Simulation summary

Within PET-OMAD-S (machine-learned potential), Sc3In2YN6 (P2/m, no. 10) is found to have a formation energy of -1.2 eV per atom. Within r2SCAN meta-GGA, Nb5TaC3N3 (P3m1, no. 156) is found to have a formation energy of -1.0 eV per atom.